bare Si(001)-2×1 in a supercell containing four dimers, reaction SiH2Cl2(g) → SiHCl2* + H* (dissociative adsorption) at the two atoms of one dimer (bare Si and bare Si), 1.18 nm² surface cell
functional: rev-vdW-DF2//r²SCAN+rVV10
remark: not checked against measurements
adsorption energy before reaction (negative if bound): -0.43 eV
reaction energy (from the separated reactants to the product): -2.27 eV

α-cristobalite SiO2 cut along the (101) plane and hydroxylated to 4.9 Q³ Si–OH groups per nm², etch step (*O)3Si(OCH3) + H2O(g) → (*O)3Si(OH) + CH3OH(g) (H2O replacing OCH3), 1.63 nm² surface cell
functional: RPBE//r²SCAN+rVV10
remark: not checked against measurements
adsorption energy before reaction (negative if bound): -0.35 eV
reaction energy (from the separated reactants to the separated products): -0.11 eV
reaction energy (from the separated reactants to the separated products, at the best site found): -0.09 eV
reaction energy (from the separated reactants to the adsorbed products, before desorption): -0.34 eV
desorption energy of the gaseous product: 0.23 eV

β-Si3N4(0001) with 6.0 surface NH2 and 6.0 surface NH species per square nanometre, reaction N-H* + HfCp(NMe2)3 → N-Hf(NMe2)3* + CpH (first ligand exchange), 1.50 nm² surface cell
functional: RPBE//r²SCAN+rVV10
remark: not checked against measurements
adsorption energy before reaction (negative if bound): 0.46 eV
reaction energy (from the separated reactants to the separated products): 0.87 eV
reaction energy (from the separated reactants to the separated products, at the best site found): 1.12 eV
reaction energy (from the separated reactants to the adsorbed products, before desorption): 1.18 eV
desorption energy of the gaseous product: -0.31 eV

bare 4H-SiC(11-20), etch step CH3F(g) → CH3 (on 1 Si) + F (on 1 Si) (CH3F breaking its C-F bond), 1.07 nm² surface cell
functional: rev-vdW-DF2//r²SCAN+rVV10
remark: not checked against measurements
adsorption energy before reaction (negative if bound): -0.66 eV

clean Ge(001)-(2×1) under +1.5% biaxial strain, reaction Ge2H6(g) → GeH3* + GeH3* (dissociative adsorption; the two halves go to the two atoms of one dimer) at whichever two nearby dimer atoms give the lowest path (bare Ge and bare Ge), 2.64 nm² surface cell
functional: r²SCAN+rVV10
remark: not checked against measurements
adsorption energy before reaction (negative if bound): -0.62 eV
reaction energy (from the separated reactants to the product): -1.98 eV

adsorbate-free amorphous HfO2, etch step *HfF3 + HF(g) → *HfF3-F + H (on 1 O) (HF splitting its H-F bond; once the site has reacted with 3 HF), 1.19 nm² surface cell
functional: RPBE//r²SCAN+rVV10
remark: not checked against measurements; one patch of a glass that a learned potential made
adsorption energy before reaction (negative if bound): -0.29 eV

H:Si(001)-2×1, reaction SnCl2(g) + H* → SnHCl2* (insertion in a surface bond) at a surface Ge atom next to Ge, 2.36 nm² supercell
functional: rev-vdW-DF2//r²SCAN+rVV10
remark: not checked against measurements
adsorption energy before reaction (negative if bound): -0.63 eV
reaction energy (from the separated reactants to the product): -0.45 eV

(10-10) surface of fluorinated wurtzite-type ZnO, 11.9 F atoms/nm², ligand transfer F* + Ga(CH3)3 → CH3* + GaF(CH3)2, which hands CH3 to a top Zn atom (originally bonded to 4 F and 1 O), 1.34 nm² surface cell
functional: RPBE//r²SCAN+rVV10
remark: not checked against measurements; the surface is metastable, as it has a lower form
adsorption energy before reaction (negative if bound): 0.41 eV
reaction energy (from the separated reactants to the separated products): 0.34 eV
reaction energy (from the separated reactants to the adsorbed products, before desorption): 0.18 eV
desorption energy of the gaseous product: 0.16 eV
reaction energy (from the separated reactants to the separated products, in the surface's lowest form found): -0.10 eV